According to SOGGA, a Zn substitutional on Sn (Zn_Sn) (next to 4 Ag, 2 Cu and 8 Ni) in Ni8AgCu3Sn4 intermetallic in #123 (1 of 8 replaced) has an average DOS within approximately ±0.4 eV of the Fermi level of 0.514 states/eV per atom.